DFT results

Task: estimate the r2SCAN meta-GGA result for Sr₃AlN₃ [P2₁/c].
Answer: electron mass (along b) 0.29 m_e, electron mass (at 16° from c) 0.31 m_e and electron mass (at 16° from the normal to the bc plane) 0.34 m_e

Task: estimate the r2SCAN meta-GGA result for Pr₂SiO₄(CN₂) [P1̄].
Answer: electron mass (at 19° from a) 1.1 m_e, electron mass (at 21° from [1−1−1]) 1.6 m_e and electron mass (at 20° from [01−1]) 2.4 m_e

Q: What does r2SCAN+U give for BaY2CoO5 [Pnma]?
A: The electron mass (along c) is 1.4 m_e, the electron mass (along b) is 2.3 m_e and the electron mass (along a) is 30 m_e.

Task: estimate the r2SCAN+U+rVV10 result for Na2NiBr4 [Cmmm].
Answer: electron mass (along c) 1.7 m_e and electron mass (along a) 9.1 m_e

Q: What does r2SCAN+rVV10 give for Gd₂GeBr₂ [P3̄m1]?
A: The electron mass (in the ab plane) is 0.29 m_e and the electron mass (along c) is 1.2 m_e.

Q: What does r2SCAN+rVV10 give for Ba₄SbAsI₂ [P2/m]?
A: The electron mass (at 6° from [10−1]) is 0.48 m_e and the electron mass (across that direction) is 0.41 m_e.

Q: What does r2SCAN meta-GGA give for MgZr(BO₃)₂ [R3̄]?
A: The electron mass (in the ab plane) is 2.2 m_e and the electron mass (along c) is 12 m_e.

Task: estimate the r2SCAN meta-GGA result for Al₂AsS₄ [P4/nnc].
Answer: electron mass (in the ab plane) 2.1 m_e and electron mass (along c) 8.3 m_e

Q: What does r2SCAN+rVV10 give for Cs₃Y₂NpTe₆ [C2/m]?
A: The electron mass (along b) is 0.44 m_e, the electron mass (along a) is 0.45 m_e and the electron mass (normal to the ab plane) is 0.63 m_e.

Q: What does r2SCAN+rVV10 give for C16H34N6O4S2 [P-1]?
A: The electron mass (at 16° from b) is 1.3 m_e, the electron mass (at 5° from a) is 2.8 m_e and the electron mass (at 7° from the normal to the ab plane) is 4.7 m_e.

Task: estimate the r2SCAN+U+rVV10 result for WCl3 [P1].
Answer: electron mass (at 4° from b) 5.0 m_e, electron mass (at 19° from a) 21 m_e and electron mass (at 4° from the normal to the ab plane) 30 m_e

Task: estimate the r2SCAN+U+rVV10 result for Tl₂MnBrCl₃ [Immm].
Answer: electron mass (along a) 0.35 m_e, electron mass (along b) 0.57 m_e and electron mass (along c) 23 m_e

Task: estimate the r2SCAN meta-GGA result for K₂WO₂(P₂O₇) [C2/c].
Answer: electron mass (at 7° from [101]) 46 m_e

Task: estimate the r2SCAN+U result for NaLiWCl₆ [P3̄1c].
Answer: electron mass (in the ab plane) 9.1 m_e and electron mass (along c) 3.5 m_e

Q: What does r2SCAN meta-GGA give for Li₂CdGeF₈ [Cmmm]?
A: The electron mass (along b) is 0.59 m_e, the electron mass (along c) is 0.60 m_e and the electron mass (along a) is 0.76 m_e.

Q: What does r2SCAN meta-GGA give for TaVIr₂Ge₂ [Pm]?
A: The electron mass (normal to the ab plane) is 0.36 m_e, the electron mass (along b) is 0.56 m_e and the electron mass (along a) is 0.58 m_e.